[PBEsol] BaTiH4 (space group R-3m), neutral Ba vacancy, 42-atom cell: electronic DOS in a window of about ±0.4 eV centered on the Fermi energy = 0.159 states/eV per atom
[r2SCAN] FeNb₆Ru (space group Pm3̄, cubic): electronic DOS in a window of about ±0.4 eV centered on the Fermi energy = 0.763 states/eV per atom
[HSE06] Ta2Nb5 (space group I4/mmm): electronic DOS in a window of about ±0.4 eV centered on the Fermi energy = 1.170 states/eV per atom
[r2SCAN] Hf2CoAl8 (space group P4/mmm), Zr substituting for Hf, 1 in 8: electronic DOS in a window of about ±0.4 eV centered on the Fermi energy = 0.354 states/eV per atom
[HISS] Pd₃Se₂ (space group Cmcm, orthorhombic), Br at the Se position (Br_Se) (8-fold site), 1 in 12: electronic DOS in a window of about ±0.4 eV centered on the Fermi energy = 0.410 states/eV per atom
[HISS] BiMg₃Rh₃ (space group R3̄m, rhombohedral), Au at the Bi position (Au_Bi), 1 in 4: electronic DOS in a window of about ±0.4 eV centered on the Fermi energy = 0.161 states/eV per atom
[r2SCAN] CdMg₇Rh₄ (space group C2, monoclinic), middle pair: electronic DOS in a window of about ±0.4 eV centered on the Fermi energy = 0.379 states/eV per atom, energy of the pair relative to the two isolated defects = 0.007 eV
[PBEsol] Cu₂In₂NiPdZr₂ (space group P4̄m2, tetragonal), Co at the Ni position (Co_Ni), 1 in 4: electronic DOS in a window of about ±0.4 eV centered on the Fermi energy = 0.476 states/eV per atom, near-E_F spin polarization = -4.01 %, total spin moment m_s of the cell = 0.675 μB, maximum site-projected spin moment = 0.755 μB
[PBEsol] ScRh3B4 (space group P63/m), Mg substituting for Sc, 1 in 4: electronic DOS in a window of about ±0.4 eV centered on the Fermi energy = 0.218 states/eV per atom
[PBEsol] AgBi₂O₆Pt (space group R3, rhombohedral), neutral O vacancy defect (Vac_O) (4-fold site), 30-atom cell: electronic DOS in a window of about ±0.4 eV centered on the Fermi energy = 0.342 states/eV per atom
[r²SCAN+SOC] BiPd₂Sr (space group Pmmn, orthorhombic): electronic DOS in a window of about ±0.4 eV centered on the Fermi energy = 0.474 states/eV per atom
[r²SCAN+rVV10] TiMnCo4 (space group F-43m) (remark: doubtful): electronic DOS in a window of about ±0.4 eV centered on the Fermi energy = 0.881 states/eV per atom, near-E_F spin polarization = -52.13 %, maximum site-projected spin moment = 3.755 μB
[optPBE-vdW] Cu₂Ir₂OS₅ (space group P1, triclinic): electronic DOS in a window of about ±0.4 eV centered on the Fermi energy = 0.604 states/eV per atom
[r2SCAN] La4AgZn3 (space group P4/mmm), Zr substituting for La (next to 4 Ag, 6 La and 4 Zn), 1 in 16: electronic DOS in a window of about ±0.4 eV centered on the Fermi energy = 0.903 states/eV per atom
[r²SCAN+rVV10] ScCoSn4 (space group Fmmm), Zn substituting for Co, 1 in 4: electronic DOS in a window of about ±0.4 eV centered on the Fermi energy = 0.544 states/eV per atom
[r2SCAN] AlMn (space group Pm3̄m, cubic), Ti at the Mn position (Ti_Mn), 1 in 16: electronic DOS in a window of about ±0.4 eV centered on the Fermi energy = 0.516 states/eV per atom, near-E_F spin polarization = -35.43 %, maximum site-projected spin moment = 3.465 μB
[HSE06] Mn (space group P63/mmc), neutral Mn vacancy (site 2 of 2), 36-atom cell: electronic DOS in a window of about ±0.4 eV centered on the Fermi energy = 0.824 states/eV per atom
[r2SCAN] Ni8Si (space group I4/mmm): electronic DOS in a window of about ±0.4 eV centered on the Fermi energy = 0.961 states/eV per atom, near-E_F spin polarization = -56.20 %, maximum site-projected spin moment = 0.556 μB
[r2SCAN] FeSb₅Zr₁₀ (space group C2, monoclinic): electronic DOS in a window of about ±0.4 eV centered on the Fermi energy = 0.716 states/eV per atom, near-E_F spin polarization = -1.14 %, maximum site-projected spin moment = 2.613 μB
[HSE06] AgGeSi₂Sr₂ (space group Fmmm, orthorhombic): electronic DOS in a window of about ±0.4 eV centered on the Fermi energy = 0.145 states/eV per atom
[HISS] BaGa₄Mg₆ (space group P6̄m2, hexagonal), neutral Ga vacancy defect (Vac_Ga) (9-fold site), 33-atom cell: electronic DOS in a window of about ±0.4 eV centered on the Fermi energy = 0.291 states/eV per atom
[HISS] Al₃MnSc₃Si₂ (space group P31m, trigonal), neutral Si-on-Al antisite defect (Si_Al), 27-atom cell (remark: not the ground state): electronic DOS in a window of about ±0.4 eV centered on the Fermi energy = 0.370 states/eV per atom, near-E_F spin polarization = -12.61 %, total spin moment m_s of the cell = 9.015 μB, maximum site-projected spin moment = 3.615 μB
[OFR2] NiPb₂SnSr (space group I4mm, tetragonal): electronic DOS in a window of about ±0.4 eV centered on the Fermi energy = 0.415 states/eV per atom
[PBEsol] MnCo2Al (space group Fm-3m): electronic DOS in a window of about ±0.4 eV centered on the Fermi energy = 0.716 states/eV per atom, near-E_F spin polarization = 68.53 %, maximum site-projected spin moment = 2.589 μB